Computed values

When P at the O position (P(O)) in zinc oxide (ZnO) (μ_tot(q = +3) = 0 μB, μ_tot(q = +2) = 1 μB, q = +3 in a metastable atomic configuration) is calculated with HISS (remark: the same atoms are lower as another defect; a lower electronic state was found; it has rearranged away from the named sites; one charge is never the lowest (negative U); one vibration describes it poorly; such barriers missed their lab check, and real ones can be far lower), the classical barrier to hole trapping by the defect in charge state +2, from configuration-coordinate curves is 0.08 eV.
We ran DFT-r2SCAN on Be on Al's site next to a vacancy of N in wurtzite AlN [P63mc] (net spin 1 μB at charge +1 and 0 μB at charge 0) (remark: from an extrapolated curve; such barriers missed their lab check, and real ones can be far lower) and found that its classical barrier to hole trapping by the defect in charge state 0, from configuration-coordinate curves is 0.01 eV.
We ran DFT-r2SCAN on Te at the As position complexed with a Ga vacancy (Te(As)–V(Ga)) in gallium arsenide (GaAs) (net magnetization 1 μB (q = -1), 0 μB (q = -2)) (remark: depends on the cell's size; such barriers missed their lab check, and real ones can be far lower) and found that its classical barrier for electron capture at charge state -1 (configuration-coordinate diagram) is 0.36 eV, its Marcus barrier for electron capture in charge state -1 is 0.69 eV and its Marcus activation energy for hole capture by the defect in charge state -2 is 0.21 eV.
When the N interstitial (N(i)) in m-zirconia (net magnetization 1 μB (q = -2), 0 μB (q = -3)) is calculated with HISS (remark: one charge is never the lowest (negative U); the carrier changes its orbital on the way; the host also self-traps holes; from an extrapolated curve; such barriers missed their lab check, and real ones can be far lower), the classical barrier to hole trapping by the defect in charge state -3, from configuration-coordinate curves is 0.54 eV.
When S at the N position complexed with a Ga vacancy (S(N)–V(Ga)) in gallium nitride (GaN) (net magnetization 1 μB (q = -1), 0 μB (q = -2)) is calculated with DFT-r2SCAN (remark: from an extrapolated curve; such barriers missed their lab check, and real ones can be far lower), the classical barrier to hole trapping by the defect in charge state -2, from configuration-coordinate curves is 1.40 eV.
We ran DD-r2SCAN on Li on Zn's site next to N on O's site in InGaZnO4 [P2/m] (with its cations ordered, on the O site with 2 Ga + 2 Zn neighbours at a mean 2.03 Å, net spin 1 μB at charge +1 and 0 μB at charge 0) (remark: one charge is never the lowest (negative U); from an extrapolated curve; such barriers missed their lab check, and real ones can be far lower) and found that its classical barrier to hole trapping by the defect in charge state 0, from configuration-coordinate curves is 0.13 eV.
When Ti on La's site in hexagonal La2O3 [P-3m1] (net spin 1 μB at charge +2 and 0 μB at charge +1) is calculated with DFT-HSE06 (remark: the host also self-traps holes; from an extrapolated curve; such barriers missed their lab check, and real ones can be far lower), the classical barrier to hole trapping by the defect in charge state +1, from configuration-coordinate curves is 0.05 eV and the Marcus activation energy for hole capture by the defect in charge state +1 is 0.06 eV.
We ran DFT-r2SCAN on Os on Mg's site in MgO [Fm-3m] (net spin 0 μB at charge 0 and 1 μB at charge -1) (remark: from an extrapolated curve; such barriers missed their lab check, and real ones can be far lower) and found that its classical barrier for electron capture at charge state 0 (configuration-coordinate diagram) is 0.41 eV, its Marcus barrier for electron capture in charge state 0 is 0.40 eV and its Marcus activation energy for hole capture by the defect in charge state -1 is 2.33 eV.
When B on C's site in 3C-SiC [F-43m] (net spin 1 μB at charge 0 and 0 μB at charge -1) is calculated with DD-r2SCAN (remark: the carrier changes its orbital on the way; from an extrapolated curve; such barriers missed their lab check, and real ones can be far lower), the classical barrier to hole trapping by the defect in charge state -1, from configuration-coordinate curves is 0.16 eV.
We ran DFT-HSE06 on Tc on In's site in bixbyite In2O3 [Ia-3] (on the In site with 6 O neighbours at a mean 2.19 Å, net spin 2 μB at charge +2 and 3 μB at charge +1, in a metastable form at charge +1) (remark: such barriers missed their lab check, and real ones can be far lower) and found that its classical barrier for electron capture at charge state +2 (configuration-coordinate diagram) is 0.01 eV and its Marcus barrier for electron capture in charge state +2 is 0.01 eV.
When vanadium at the Y position in cubic yttrium oxide [Ia-3, no. 206] (at the Y site with 6 O neighbors (average distance 2.28 Å), spin moment 0 μB in the +2 charge state and 1 μB in the +1 charge state) is calculated with HISS (remark: such barriers missed their lab check, and real ones can be far lower), the classical barrier for electron capture at charge state +2 (configuration-coordinate diagram) is 1.44 eV and the Marcus barrier for electron capture in charge state +2 is 1.45 eV.
When Al at the Si position complexed with C at the Si position (Al(Si)–C(Si)) in α-quartz silica (net magnetization 2 μB (q = +1), 1 μB (q = 0)) is calculated with DFT-HSE06 (remark: from an extrapolated curve; such barriers missed their lab check, and real ones can be far lower), the classical barrier to hole trapping by the defect in charge state 0, from configuration-coordinate curves is 0.05 eV and the Marcus activation energy for hole capture by the defect in charge state 0 is 0.09 eV.
When C at the Al position complexed with an O vacancy (C(Al)–V(O)) in α-alumina [R-3c, no. 167] (net magnetization 1 μB (q = 0), 2 μB (q = -1)) is calculated with DFT-r2SCAN (remark: it has rearranged away from the named sites; one charge is never the lowest (negative U); the same atoms are lower as another defect; a lower electronic state was found; the carrier changes its orbital on the way; one vibration describes it poorly; from an extrapolated curve; such barriers missed their lab check, and real ones can be far lower), the classical barrier for electron capture at charge state 0 (configuration-coordinate diagram) is 0.03 eV.
We ran DD-r2SCAN on interstitial O in HfZrO4 [Pc] (net spin 1 μB at charge -1 and 0 μB at charge -2) (remark: one charge is never the lowest (negative U); the host also self-traps holes; from an extrapolated curve; such barriers missed their lab check, and real ones can be far lower) and found that its classical barrier to hole trapping by the defect in charge state -2, from configuration-coordinate curves is 0.09 eV.
We ran DFT-r2SCAN on Tc at the Ti position (Tc(Ti)) in rutile (titanium dioxide) (net magnetization 2 μB (q = +1), 3 μB (q = 0)) (remark: depends on the cell's size; the host also self-traps holes; from an extrapolated curve; such barriers missed their lab check, and real ones can be far lower) and found that its classical barrier to hole trapping by the defect in charge state 0, from configuration-coordinate curves is 0.04 eV.
We ran DFT-r2SCAN on Pd on Ga's site in beta-Ga2O3 [C2/m] (on the Ga site with 6 O neighbours at a mean 2.00 Å, net spin 1 μB at charge 0 and 2 μB at charge -1) (remark: the host also self-traps holes; from an extrapolated curve; such barriers missed their lab check, and real ones can be far lower) and found that its classical barrier to hole trapping by the defect in charge state -1, from configuration-coordinate curves is 0.50 eV.